{"compound": "Ni₂ScYSb₂", "space_group": "Pm, #6", "method": "r²SCAN", "rigidity modulus [GPa]": 66.7, "Young's modulus of elasticity [GPa]": 165, "lateral contraction ratio ν": 0.24, "volumetric mass density [g/cm^3]": 6.86, "B [GPa]": 104, "universal elastic anisotropy index": 0.09}
{"compound": "Sc3Rh2Pt", "space_group": "P4/mmm", "method": "r²SCAN", "elastic stiffness constant C11 [GPa]": 190, "elastic stiffness constant C12 [GPa]": 118, "elastic stiffness constant C13 [GPa]": 149, "elastic stiffness constant C33 [GPa]": 148, "elastic stiffness constant C44 [GPa]": 56.3, "elastic stiffness constant C66 [GPa]": 58.3}
{"compound": "Pd₇Te₃", "space_group": "C2/m, #12", "method": "r²SCAN", "imaginary part of the interband dielectric function at 0.5 eV": 74, "imaginary part of the interband dielectric function at 0.75 eV": 56, "imaginary part of the interband dielectric function at 1 eV": 41, "imaginary part of the interband dielectric function at 1.25 eV": 33, "imaginary part of the interband dielectric function at 1.5 eV": 24, "imaginary part of the interband dielectric function at 2 eV": 18}
{"compound": "TiPaLi₂Se₄", "space_group": "P2/m, #10", "method": "r²SCAN", "mean atomic volume [Å³ per atom]": 21}